Computed values

tetragonal Ru5GdSi3 (P4/nmm, #129) by r2SCAN → density 9.05 g/cm³, energy above competing phases 104 meV/atom, cohesive energy 6.07 eV/atom, states at Fermi level 0.42 per eV per atom
Na3NbO4 (Fmm2) by HSE06 → computed least direct gap 5.81 eV